3R-molybdenum disulfide, Si-on-Mo substitution (SiMo), 1 of 12 replaced by optB88-vdW (remark: doubtful: it includes the strain energy of another functional's geometry) => energy of substitution 4.21 eV
RuAlO4 in P21/c, S substituting for O (next to 2 Al and 1 Ru), 1 in 24 by PBEsol (remark: doubtful) => energy of substitution 3.62 eV